Task: estimate the DFT (PBEsol) result for Al1 Mg1 Y1 Zn2 (I-4m2, no. 119) (at the lattice parameters of MgYZn2In).
Answer: calculated band gap 0.00 eV

Task: estimate the rev-vdW-DF2 result for Ag1 Au1 Ca2 (P4/mmm, no. 123).
Answer: volume 24.1 Å³ per atom

Task: estimate the DFT (PBEsol) result for C2 Ca1 N4 Zn1 (R-3m, no. 166) (superlattice, 1/1 stacking).
Answer: bulk modulus 94 GPa

Q: What does HISS give for Se1 Te2 Zr3 (R32, no. 155) (remark: without LO-TO splitting)?
A: The top optical phonon is 245 cm⁻¹.

Task: estimate the HSE06 hybrid DFT result for S1 Se3 Zn4 (P3m1, no. 156) (at 6 gigapascals).
Answer: change in volume -7.540 %

Q: What does r2SCAN meta-GGA give for half-Heusler ScPtSb?
A: The shear modulus (Hill average) is 60.45 GPa, the Young's modulus (Hill average) is 156.1 GPa, the elastic constant C11 is 191.3 GPa, the elastic constant C12 is 90.90 GPa, the elastic constant C44 is 68.42 GPa and the Poisson's ratio (Hill average) is 0.291.

Q: What does r2SCAN-L give for GaAlB2N4 (Pm) (+1.5% biaxial strain in the (010) plane)?
A: The calculated smallest direct gap is 3.802 eV.

When MgSiN2 (Pna21) at ambient pressure is measured, the band gap is 5.6 eV (X-ray emission and absorption).
Q: What does HISS give for MgSiN2 (I-42d) (at 15 GPa)?
A: The calculated band gap is 5.61 eV.

Task: estimate the DFT-LDA result for Al7 La2 Mg1 (P-4m2, no. 115).
Answer: density of states within about 0.2 eV of the Fermi level 0.535 states/eV per atom

Q: What does DFT (PBEsol) give for Au1 Cd1 Cs1 Se2 (Cmme, no. 67) (+1.5% biaxial strain in (001), no Poisson relaxation)?
A: The static permittivity is 12.5.

Task: estimate the PET-OMat-S+D3(BJ) (machine-learned potential) result for Cs1 K1 Si1 Te4 Zn1 (I222, no. 23).
Answer: volume 33.3 Å³ per atom

Q: What does DFT (PBEsol) give for As2 Mn2 Zr1 (I4/mmm, no. 139)?
A: The volume is 15.1 Å³ per atom.